First-principles data

monoclinic HfO2 (P21/c), S on O's site next to interstitial H, charge -1, at a 3-fold site of O, C1 symmetry, local vibrational mode: the 3rd highest of 3
functional: DFT-r2SCAN
harmonic wavenumber shift Δν for ¹⁸O-for-¹⁶O substitution at one oxygen atom 2.28 Å from the defect's hydrogen: -3.3 1/cm

bixbyite In2O3 (Ia-3), Ga on In's site next to interstitial O, charge +2, C1 symmetry, local vibrational mode: the highest of 2
functional: DFT-r2SCAN
remark: its lab check passed, but had no case like this
harmonic ¹⁶O → ¹⁸O isotope shift for the defect O atom: -26.6 1/cm

diamond cubic elemental silicon (Fd-3m), pair made of platinum at a substitutional site and hydrogen at an interstitial site (Pt<sub>Si</sub>–H<sub>i</sub>), charge +1, Cs symmetry, local vibrational mode: the highest of 2, mainly a stretch of Pt-H
functional: DFT-r2SCAN
remark: the structure may be metastable in r2SCAN; may depend on the cell's size and k-points
harmonic frequency shift on replacing the defect's hydrogen with deuterium: -514.7 1/cm
harmonic H/D frequency ratio with the defect's H replaced by D: 1.410

β-trisilicon tetranitride, pair made of a carbon substitutional on silicon and a carbon substitutional on silicon (CSi–CSi), charge +1, Cs symmetry, local vibrational mode: the 2nd highest of 5
functional: DFT-r2SCAN
Δω<sub>harm</sub> (¹²C→¹³C at both defect C atoms): -27.4 1/cm

4H-SiC (P63mc), Ti on Si's site next to interstitial C, 4H polytype, charge 0, Cs symmetry, local vibrational mode: the 3rd highest of 3, mostly of atoms other than the defect's C, in a phonon gap
functional: DFT-r2SCAN
remark: its lab check passed, but had no case like this
harmonic isotopic shift Δν relative to ¹²C on ¹³C labeling of the defect's C atom: -1.1 1/cm
¹²C→¹³C isotope shift of the harmonic frequency for one C atom 1.34 Å from the defect's C: -14.6 1/cm

tetragonal germanium(IV) oxide, hydrogen at an interstitial site (H<sub>i</sub>), charge +1, Cs symmetry, local vibrational mode: the 2nd highest of 4, a bend or wag of H across its bond to O
functional: DFT-r2SCAN
harmonic frequency shift on replacing the defect's hydrogen with deuterium: -347.2 1/cm
harmonic H/D frequency ratio with the defect's H replaced by D: 1.376
harmonic wavenumber shift Δν for ¹⁸O-for-¹⁶O substitution at one oxygen atom 0.99 Å from the defect's hydrogen: -1.5 1/cm

HfZrO4 (Pc), C on O's site next to Mg on Hf's site, polar orthorhombic phase, Hf and Zr in alternate (001) planes, charge +2, at a 3-fold site of O, C1 symmetry, local vibrational mode: the highest of 3, mainly a stretch of O-C
functional: DFT-r2SCAN
remark: its lab check passed, but had no case like this
harmonic isotopic shift Δν relative to ¹²C on ¹³C labeling of the defect's C atom: -31.2 1/cm
harmonic wavenumber shift Δν for ¹⁸O-for-¹⁶O substitution at one oxygen atom 1.30 Å from the defect's carbon: -23.7 1/cm

sapphire (aluminum(III) oxide), pair made of a gallium substitutional on aluminum and hydrogen at an interstitial site (Ga<sub>Al</sub>–H<sub>i</sub>), charge +1, C1 symmetry, local vibrational mode: the 3rd highest of 3, a bend or wag of H across its bond to O
functional: DFT-r2SCAN
remark: may lie within the host's longitudinal optical band
harmonic wavenumber shift Δν for ¹⁸O-for-¹⁶O substitution at one oxygen atom 0.99 Å from the defect's hydrogen: -4.8 1/cm

cubic scandium sesquioxide (Ia-3), hydrogen at an interstitial site (H<sub>i</sub>), charge +1, C1 symmetry, local vibrational mode: the 2nd highest of 3, a bend or wag of H across its bond to O
functional: DFT-r2SCAN
harmonic frequency shift on replacing the defect's hydrogen with deuterium: -294.9 1/cm
harmonic H/D frequency ratio with the defect's H replaced by D: 1.367

baddeleyite (zirconium(IV) oxide), pair made of a carbon substitutional on oxygen and a carbon substitutional on oxygen (CO–CO), charge 0, at a 4-fold site of O and a 3-fold site of O, C1 symmetry, local vibrational mode: the only one, mainly a stretch of C-C
functional: DFT-r2SCAN
remark: its lab check passed, but had no case like this
Δω<sub>harm</sub> (¹²C→¹³C at both defect C atoms): -53.6 1/cm

α-quartz silicon(IV) oxide (P3<sub>2</sub>21), pair made of a carbon substitutional on silicon and a magnesium substitutional on silicon (CSi–MgSi), charge -2, C1 symmetry, local vibrational mode: the highest of 4, mainly a stretch of O-C
functional: DFT-r2SCAN
remark: its lab check passed, but had no case like this
harmonic isotopic shift Δν relative to ¹²C on ¹³C labeling of the defect's C atom: -29.3 1/cm
harmonic wavenumber shift Δν for ¹⁸O-for-¹⁶O substitution at one oxygen atom 1.27 Å from the defect's carbon: -28.7 1/cm

InGaZnO4 (P2/m), interstitial F next to interstitial H, Ga and Zn ordered in rows, charge 0, C1 symmetry, local vibrational mode: the 4th highest of 6, mostly of atoms other than the defect's H and F
functional: DFT-r2SCAN
remark: its lab check passed, but had no case like this
harmonic wavenumber shift Δν for ¹⁸O-for-¹⁶O substitution at one oxygen atom 2.31 Å from the defect's fluorine: -38.9 1/cm

w-aluminium nitride, pair made of a boron substitutional on aluminum and a beryllium substitutional on aluminum (BAl–BeAl), charge -1, C1 symmetry, local vibrational mode: the only one, in a phonon gap
functional: DFT-r2SCAN
remark: its lab check passed, but had no case like this
harmonic vibrational frequency shift on substituting ¹⁰B for the defect's ¹¹B: 3.0 1/cm

zinc-blende CdTe (F-43m), As on Te's site next to interstitial H, charge 0, C3v symmetry, local vibrational mode: the highest of 3, mainly a stretch of As-H
functional: DFT-r2SCAN
harmonic frequency shift on replacing the defect's hydrogen with deuterium: -596.1 1/cm
harmonic H/D frequency ratio with the defect's H replaced by D: 1.405

2H-WSe2 (P63/mmc), N on Se's site next to Nb on W's site, 2H polytype, at the measured lattice, charge 0, Cs symmetry, local vibrational mode: the 2nd highest of 3, mainly a stretch of Nb-N
functional: DFT-r2SCAN
harmonic wavenumber shift Δν for ¹⁵N-for-¹⁴N substitution at the defect's nitrogen atom: -18.3 1/cm

zircon (ZrSiO<sub>4</sub>), pair made of a fluorine substitutional on oxygen and hydrogen at an interstitial site (F<sub>O</sub>–H<sub>i</sub>), charge -1, C1 symmetry, local vibrational mode: the 2nd highest of 4, a bend or wag of H across its bond to Si
functional: DFT-r2SCAN
remark: a nearby empty level may soften the modes too much
harmonic isotopic shift on replacing a nearby ¹⁶O with ¹⁸O: -1.5 1/cm